compound & case & method & ionization energy [eV] \\
\hline
ferroelectric orthorhombic zirconium(IV) oxide(010) surface & O termination above Zr, O and O, from the bulk band edges & r2SCAN & 7.63 \\